DFT results

* rhombohedral Bi2ZnCoO6 [R3, rhombohedral]: r2SCAN+U bulk modulus 122 GPa
* orthorhombic SrLaAuSe3 [Cmcm, orthorhombic]: r2SCAN+rVV10 bulk modulus 50 GPa
* Nb2Co3B2 [C2/m]: r2SCAN bulk modulus 247 GPa
* hexagonal TiMnB4 [P6/mmm, hexagonal]: r2SCAN bulk modulus 235 GPa
* hexagonal Laves phase MoBe2: r2SCAN bulk modulus 206 GPa
* rhombohedral CaCu4ZnGa2 [R-3m, rhombohedral]: r2SCAN bulk modulus 81 GPa
* monoclinic La3Ni4In2 [C2/m, monoclinic]: r2SCAN bulk modulus 78 GPa
* rhombohedral BaHfP2 [R-3m, rhombohedral]: r2SCAN bulk modulus 77 GPa
* hexagonal Sc3SiN2 [P6_3/mmc, hexagonal]: r2SCAN bulk modulus 153 GPa
* orthorhombic TaMoTe4 [Pmn2_1, orthorhombic]: r2SCAN+rVV10 bulk modulus 48 GPa
* rhombohedral Sc7NCl12 [R-3, rhombohedral]: r2SCAN bulk modulus 34 GPa
* tetragonal YSc2GaO [P4/mmm, tetragonal]: r2SCAN bulk modulus 103 GPa
* tetragonal SrMnCoP2 [I-4m2, tetragonal]: r2SCAN bulk modulus 66 GPa
* hexagonal La6CuIn2 [P-62m, hexagonal]: r2SCAN bulk modulus 36 GPa
* ZnPtO3 [R-3]: r2SCAN bulk modulus 182 GPa
* NbWMn4 [P-3m1]: r2SCAN bulk modulus 122 GPa